scheelite-type BaMoO4 (space group No. 88), -3% uniaxial deformation along [100]
functional: EV93
computed E_g (direct): 4.308 eV
experimental value: unstrained BaMoO4 (scheelite, I41/a): optical gap = 4.47 eV (powder, ball-milled 30 min at 850 rpm, crystallite size 27 nm, UV-Vis absorption)